HfNCl (space group R-3m), neutral Li in an interstitial position (Li_i), (0001) biaxial strain ε = +1.6% (indexed on the ordered crystal's axes), 24 atoms per cell, elemental reference states by LDA (remark: doubtful: it includes the strain energy of another functional's geometry) → formation energy E_f -1.10 eV
(0001) hcp Ag surface, 7.2-Å-thick slab by MEAM (force field) → γ_surf 0.82 J/m²; vs experimental value: Ag (Fm-3m): mean surface energy 1.14 J/m² (crystal-vapor)
InGa3Se3S (space group P3m1), As dopant on a Se site (AsSe) (site 1 of 3), 1 out of 12 by r²SCAN+D4 → substitution energy 1.60 eV
rock-salt HfN (space group Fm-3m), (001) surface, 4.5 Å film by PBEsol → γ_surf 1.76 J/m²
YCI (space group C2/m), sheet, 2 layers by PBEsol → E_vac − E_F 4.45 eV
Au2Cu (space group P-3m1), (0001) surface, 20.1 Å film by PBE → calculated band gap 0.00 eV
Ba4Sr, (100) film, ~11 Å thick ({210} of the parent cubic lattice), outermost Ba replaced by Ca by MS2 → density of states within about 0.2 eV of the Fermi energy 1.148 states/eV per atom
Mg5AlZn2 (space group Amm2) by PBEsol (remark: doubtful: it includes the strain energy of another functional's geometry) → E_mix (ref. Mg5Al3 and Mg5Zn3, both Amm2) 6.068 meV/atom
LaSi2TaO8 (space group I-4m2), (100) surface, 10.4 Å film by PBE → mean distance to the closest neighbouring atom 1.740 Å, separation of the film's two opposite outermost atomic planes 9.322 Å, shortest interatomic distance 1.597 Å
(100) PtPdSi2 surface (space group Pmn21), 3.5-Å-thick slab by PET-OMAD-S (machine-learned potential) → γ_surf 1.43 J/m²
(110) LiGaS2 surface (space group I-42d), 8.0-Å-thick slab by HSE06@PBE → EA 3.28 eV
face-centered cubic Ru, neutral N in an interstitial position (N_i), 27-atom supercell, referenced to the pure elements by revTPSS (remark: doubtful: it includes the strain energy of another functional's geometry) → formation energy E_f 0.21 eV
Ga2AlN3 (space group P3m1), neutral Ga-site vacancy (VGa) (site 1 of 4), periodic cell with 48 atoms by PBEsol (remark: doubtful) → total magnetic moment per cell 2.998 μB
InAl3N3As (space group P3m1), neutral As-site vacancy (VAs), (0001) biaxial strain ε = +3% (indexed on the ordered crystal's axes), 32 atoms per cell, elemental reference states by PBE (remark: doubtful: it includes the strain energy of another functional's geometry) → formation energy E_f 0.81 eV
Mg3ZnO4 (space group C2/m) by PBE → ΔE_f -2.37 eV atom⁻¹
SnGeSi6O16 (space group C2) by PBEsol → aggregate shear-wave velocity V_S 3.158 km/s, Debye temperature from elastic wave velocities 407.6 K
InGa4P4Sb (space group Cm), neutral Ga vacancy (site 3 of 4), 30-atom cell, from the pure elements by PBE (remark: doubtful) → formation energy E_f 3.83 eV
Cd2SnO4, (010) film, about 10 Å thick, with germanium in place of the outermost cadmium by HSE06 → calculated band gap 2.49 eV
SnMgO2 (space group P21/m), Sb dopant on a Sn site (SbSn), 1 out of 8 by PBEsol → unit-cell parameter a 4.947 Å, cell length b 3.467 Å, lattice parameter c 7.519 Å, average distance from the dopant site to its 4 nearest neighbors 2.099 Å, ΔV_atom/V_atom -1.744 %
PdSb2 (space group Pa-3), (111) surface, 3.7 Å film by PBE → density of states within about 0.4 eV of the Fermi energy 0.290 states/eV per atom
LuIn3 (space group Pm-3m) by BLYP (remark: doubtful: it includes the strain energy of another functional's geometry) → ΔE_f -0.14 eV atom⁻¹
Pb4SSeTe2 (space group R3m) by PBE → bulk modulus 44 GPa
InSc2AlO6 (space group R3) by HSE06 → calculated band gap 5.27 eV
In3GaO6 (space group R3), neutral In-site vacancy (VIn) (site 2 of 3), 40-atom supercell, referenced to the pure elements by PBEsol → formation energy E_f 8.62 eV